DFT results

## ZnAl2GeN4 (I-42m), Ni dopant on a Zn site
r²SCAN with HSE06 band edges results
remark: further charges may be stable
emission linewidth at 300 K for electron capture by the +1 charge state: 0.46 eV